DFT-r2SCAN gives VCo5Al4 in P4/mmm a volume per atom of 11.6 Å³/atom.
DFT-r2SCAN gives CrCo<sub>2</sub>B<sub>4</sub> in No. 71 a volume per atom of 7.6 Å³/atom.